Simulation summary

Formula & Symmetry & Case & Method & Result \\
\hline
AuCrO2 & C2/m & neutral Cr-on-Au antisite, 32-atom cell & LDA & computed HOMO-LUMO energy gap ΔE$_{HL}$ 0.000 eV \\
bismuth oxyselenide (Bi$_2$O$_2$Se) & #139 & neutral $\mathrm{v_{Bi}}$ defect, calculated in a cell of 25 atoms & r²SCAN & computed HOMO-LUMO energy gap ΔE$_{HL}$ 0.000 eV \\
sodium iron trifluoride (NaFeF$_3$) & #63 & neutral $\mathrm{H_{i}}$ defect, calculated in a cell of 30 atoms & HSE & computed HOMO-LUMO energy gap ΔE$_{HL}$ 0.830 eV; total spin magnetic moment of the cell 23 μB; largest local spin magnetic moment μ$_{spin}$ 3.512 μB \\
Ca3In2As4 & Pnnm & neutral In-on-As antisite (6-fold site), 36-atom cell & optB88-vdW & computed HOMO-LUMO energy gap ΔE$_{HL}$ 0.000 eV \\
AlGa$_2$InSb$_4$ & #25 & $\mathrm{Te_{Sb}}$ defect (next to 2 Ga and 2 In), substitution level 1/16 & GGA-PBEsol & computed HOMO-LUMO energy gap ΔE$_{HL}$ 0.000 eV \\
GaIn$_2$P$_2$Sb & #156 & $\mathrm{Mg_{In}}$ defect (next to 3 P and 1 Sb), doped with 12.5% magnesium & GGA-PBE & computed HOMO-LUMO energy gap ΔE$_{HL}$ 0.000 eV \\
wurtzite cadmium sulphide & #186 & $\mathrm{Bi_{S}}$ defect, substitution level 1/18 & r²SCAN+rVV10 & computed HOMO-LUMO energy gap ΔE$_{HL}$ 0.000 eV \\
Sb$_2$SeTe$_2$ & #8 & - & LDA & computed HOMO-LUMO energy gap ΔE$_{HL}$ 0.162 eV \\